Computed values

At the r²SCAN+rVV10 level, CSe₂ (Cmce) (nonmagnetic calculation) shows a volume of 28.3 Å³/atom.
According to r²SCAN, Zr₂GeO₂ (Pmma) has a volume of 16.3 Å³/atom.
According to the learned potential PET-OMATPES, at its own relaxed structure and not DFT's, Al₂Mn (P3₁12) has a volume in a learned potential, at its own relaxed structure of 14.05 Å³ per atom, a formation energy in a learned potential, at its own relaxed structures of -0.232 eV per atom and an energy above rivals in a learned potential, at its own relaxed structures of 60 meV per atom.
According to r²SCAN, SrScO (P2/c) has a net magnetic moment of 0.00 μB/atom.
At the PBEsol+DMFT at 600 K with a fixed double counting level, Al₂FeMn (I4/mmm) (double counting: fixed, bands: pbesol, kelvin: 600) shows a magnetic ions' share of the states at the poorer edge of the gap by DMFT, taken as 0 if there is no gap or a wide band sets it of 0.00 %.
According to r²SCAN+rVV10, Y₂Sr₃Sb₄ (Pmc2₁) has a net magnetic moment of 0.00 μB/atom.
At the r²SCAN level, NiAlGe2 (P-3m1) shows a volume of 17.4 Å³/atom.
According to r²SCAN, Al₅NiMg (I4/mmm) has a density of 3.19 g/cm³, an energy above competing phases of 25 meV/atom, a cohesive energy of 3.69 eV/atom and a states at Fermi level of 0.31 per eV per atom.
At the r²SCAN+rVV10 level, Ti₂NiTe₅ (P6₃/mmc) shows a volume of 24.6 Å³/atom.
At the r²SCAN level, Ga₆Mn₂P (Cmm2) shows a volume of 17.5 Å³/atom.
At the r²SCAN+U level, CuLuO₃ (Cmc2₁) shows a density of 8.05 g/cm³.
At the r²SCAN+rVV10 level, the (100) facet of Sc₂S₃ (Fddd) shows an ionization energy of 5.84 eV.
According to r²SCAN, IrFe₆O₁₂ (R3̄) has a volume of 10.1 Å³/atom.
According to r²SCAN, Ni2Pd6Ag (I4/mmm) has a volume of 14.3 Å³/atom.
According to r²SCAN+rVV10, AlFeCu₂Te₄ (P4̄m2) has a density of 5.65 g/cm³, an energy above competing phases of 46 meV/atom and a cohesive energy of 3.57 eV/atom.
According to r²SCAN, Ir₃NiCo₂ (P6̄2m) has a shear modulus of 145 GPa and a Young's modulus of 372 GPa.